First-principles data

formula & space group & system & functional & result \\
\hline
In3Cu5O4 & Cm & -3% biaxial strain in the (010) plane & PBEsol & volume 15.3 Å^3/atom \\
orthorhombic BaSrF₂Cl₂ & Imma & - & PBE & volume 22.4 Å^3/atom \\
trigonal GeSi₃ & P3̄m1 & - & PBE0 & calculated electronic band gap 1.61 eV \\
orthorhombic InGaAlSb₃ & Imm2 & - & PBEsol & lattice constant a 4.424 Å; b lattice parameter 4.431 Å; lattice parameter c 18.83 Å; density ρ 5.189 g/cm^3; mean NN distance 2.692 Å \\